r²SCAN+rVV10 predicts that w-Ga<sub>0.75</sub>Sc<sub>0.25</sub>N:B with B at 12.5% of cation sites (stress-free, one quasi-random Ga30Sc12B6N48 cell) (remark: this method missed its lab check) has an optical dielectric constant normal to the c-axis of 5.80 and a high-frequency dielectric constant parallel to the c axis of 5.93. PBEsol predicts that w-AlN:Gd with Gd at 16.7% of cation sites ((0001) film at +1% biaxial strain, one quasi-random Al40Gd8N48 cell) (remark: the same calculation in r2SCAN+rVV10 missed its lab check) has an optical dielectric constant normal to the c-axis of 5.30 and a high-frequency dielectric constant parallel to the c axis of 5.44. r2SCAN predicts that w-Al<sub>0.75</sub>Sc<sub>0.25</sub>N:B with B at 12.5% of cation sites (stress-free, one quasi-random Al30Sc12B6N48 cell) (remark: the same calculation in r2SCAN+rVV10 missed its lab check) has an optical dielectric constant normal to the c-axis of 4.99 and a high-frequency dielectric constant parallel to the c axis of 5.18. LDA predicts that Zn<sub>0.67</sub>Mg<sub>0.33</sub>O (wurtzite), Al content 8.33% of cation sites, compensating cation vacancies 4.17% of cation sites (stress-free, one quasi-random Zn26Mg16Al4O48 cell) (remark: the same calculation in r2SCAN+rVV10 missed its lab check) has an optical dielectric constant normal to the c-axis of 3.78 and a high-frequency dielectric constant parallel to the c axis of 3.86. PBEsol gives w-GaN:Sc with Sc at 4.17% of cation sites (stress-free, one quasi-random Ga46Sc2N48 cell) (remark: the same calculation in r2SCAN+rVV10 missed its lab check) an optical dielectric constant normal to the c-axis of 5.90 and a high-frequency dielectric constant parallel to the c axis of 6.08. PBEsol predicts that wurtzite AlN with 16.7% Mg and 16.7% Hf on the cation sublattice ((0001) film at -2% biaxial strain, one quasi-random Al32Mg8Hf8N48 cell) (remark: the same calculation in r2SCAN+rVV10 missed its lab check) has an optical dielectric constant normal to the c-axis of 5.20 and a high-frequency dielectric constant parallel to the c axis of 5.49. HSE06 gives w-Al<sub>0.83</sub>Sc<sub>0.17</sub>N:La with La at 8.33% of cation sites (stress-free, one quasi-random Al36Sc8La4N48 cell) (remark: the same calculation in r2SCAN+rVV10 missed its lab check) an optical dielectric constant normal to the c-axis of 4.85 and a high-frequency dielectric constant parallel to the c axis of 4.99. HSE06 gives w-GaN:Sc with Sc at 37.5% of cation sites (stress-free, one quasi-random Ga30Sc18N48 cell) (remark: the same calculation in r2SCAN+rVV10 missed its lab check) an optical dielectric constant normal to the c-axis of 5.39 and a high-frequency dielectric constant parallel to the c axis of 5.55.